{"compound": "Cu2GaZr", "space_group": "P63/mmc", "system": "Ti_Zr, site fraction 1/8", "method": "BEEF-vdW", "average DOS within approximately ±0.4 eV of the Fermi level [states/eV per atom]": 0.464}
{"compound": "Au3In3Pd2", "space_group": "P31m", "method": "mBEEF", "average DOS within approximately ±0.4 eV of the Fermi level [states/eV per atom]": 0.231}